Calculated properties

With DFT-r2SCAN, we obtain for the interstitial-interstitial C–O complex in Cu (No. 225) (pair at 2.75 Å in a cell of 108 lattice sites, bridged by 2 host atoms, 6 Cu in the first shell of C, 6 in that of O) a V_rel(pair) − ΣV_rel(isolated defects) of -0.1 Å^3, a maximum displacement d_max of the host atoms of 0.22 Å, a C Bader charge of -0.92 e, a closest C-Cu contact of 1.89 Å, an O Bader charge of -1.14 e and a closest O-Cu contact of 1.93 Å.

With DFT-r2SCAN, we obtain for the Ru-N pair (Ru on Al's site and interstitial N) in Al (Fm-3m) (108-site supercell, 4.29 Å apart, sharing 1 host neighbour, N beside 4 Al) a V_rel(pair) − ΣV_rel(isolated defects) of 0.6 Å^3, a maximum displacement d_max of the host atoms of 0.17 Å, a Ru Bader charge of -3.35 e, a closest Ru-Al contact of 2.66 Å, a displacement of Ru from the ideal lattice site of 0.01 Å and a N Bader charge of -2.47 e.